compound  space group  case  method  ab-plane electron-phonon resistivity at 300 K [μΩ-cm]  phonon-limited resistivity along the c axis at 300 K [μΩ-cm]  electron-phonon coupling strength λ  300 K electron mean free path [nm]
PdNiSi4  P4/mmm  on the lattice of CoNiSi4  DFT (PBEsol)  21.53  17.37  0.424  10.92